Computed values

PBEsol run on La3PbN2 (No. 139) finished: electronic DOS in a window of about ±0.2 eV centered on the Fermi energy = 0.592 states/eV per atom
PBEsol run on SmIr3B (No. 221), biaxial ε_∥ = -1.5%, (001) plane finished: electronic DOS in a window of about ±0.2 eV centered on the Fermi energy = 1.999 states/eV per atom, near-E_F spin polarization = 74.92 %, maximum atom-resolved spin moment = 5.125 μB, strain energy E_s = 10.33 meV/atom, ⟨σ_∥⟩ (tension positive) = -7.598 GPa
WC run on HfPd4Sn3 (No. 166) finished: electronic DOS in a window of about ±0.2 eV centered on the Fermi energy = 0.442 states/eV per atom
rVV10 run on TaSe2 (Fmm2) finished: electronic DOS in a window of about ±0.2 eV centered on the Fermi energy = 0.851 states/eV per atom, mean magnitude of the group velocity on the Fermi surface = 2.502 10⁵ m/s
r2SCAN run on β-strontium disilicide finished: electronic DOS in a window of about ±0.2 eV centered on the Fermi energy = 0.277 states/eV per atom
vdW-DF-C09 run on Cu3AsSe4 (No. 215), -1% [001] uniaxial strain finished: electronic DOS in a window of about ±0.2 eV centered on the Fermi energy = 0.491 states/eV per atom, strain energy E_s = 0.199 meV/atom, stress along the uniaxial loading direction (positive for tension) = -0.297 GPa
HSE06 run on PdAu2In4 (No. 166) finished: electronic DOS in a window of about ±0.2 eV centered on the Fermi energy = 0.364 states/eV per atom
HSEsol run on SrHgIn3 (No. 107) finished: electronic DOS in a window of about ±0.2 eV centered on the Fermi energy = 0.224 states/eV per atom
HSE06 run on CaSc2CSn (No. 123) finished: electronic DOS in a window of about ±0.2 eV centered on the Fermi energy = 0.070 states/eV per atom
TPSS run on Cr4BC (No. 97) finished: electronic DOS in a window of about ±0.2 eV centered on the Fermi energy = 0.821 states/eV per atom
r2SCAN+D3(BJ) run on TaPt2S3Se3 (No. 8) finished: electronic DOS in a window of about ±0.2 eV centered on the Fermi energy = 0.482 states/eV per atom
vdW-DF-C09 run on Ir2CuZn5 (No. 139) finished: electronic DOS in a window of about ±0.2 eV centered on the Fermi energy = 0.378 states/eV per atom
r2SCAN run on BaMgZn2 (No. 160), -2% [0001] uniaxial strain finished: electronic DOS in a window of about ±0.2 eV centered on the Fermi energy = 0.690 states/eV per atom, mean magnitude of the group velocity on the Fermi surface = 4.057 10⁵ m/s, stress along the uniaxial loading direction (positive for tension) = -0.937 GPa
BLYP run on Co3GaGe2 (P6/mmm) finished: electronic DOS in a window of about ±0.2 eV centered on the Fermi energy = 0.857 states/eV per atom, near-E_F spin polarization = -30.48 %, maximum atom-resolved spin moment = 0.164 μB
LDA run on IrAg7 (No. 225), at p = 9 GPa finished: electronic DOS in a window of about ±0.2 eV centered on the Fermi energy = 0.402 states/eV per atom
AM05 run on SrPtIn6 (No. 123) finished: electronic DOS in a window of about ±0.2 eV centered on the Fermi energy = 0.333 states/eV per atom